Simulation summary

Crystal, Symmetry, Functional, Mean interatomic distance between gallium and its 8 nearest neighbouring atoms [Å]
Sc3Ta3AlGaN2, Amm2, PBEsol, 2.727